First-principles data

bare Ge(100)-p(2×2), buckled-dimer reconstruction, reaction SiH(NMe2)3 → SiH(NMe2)2* + NMe2* (dissociative adsorption), cell cross-section 1.28 nm² parallel to the surface by RPBE//r2SCAN+rVV10 (remark: not checked against measurements) → reactant adsorption energy (negative if bound) 0.57 eV, energy change on going from the separated reactants to the product 0.37 eV, reaction energy at the most stable site found, from separated reactants to product 0.28 eV
α-quartz SiO2(0001) with a geminal silanol density of 9.7 nm⁻², etch step (*O)SiF3 + PF3(g) → *OPF2 + SiF4(g) (PF3 breaking the last Si-O back bond; once the site has reacted with 1 HF), computational cell spanning 1.44 nm² in the surface plane by HSE06-D3(BJ)//r2SCAN+rVV10 with a ωB97M-V cluster correction (remark: not checked against measurements) → E_ads of the reactant (negative if bound) -0.19 eV, ΔE (separated reactants → separated products) 0.43 eV, E(adsorbed products) − E(separated reactants) 0.14 eV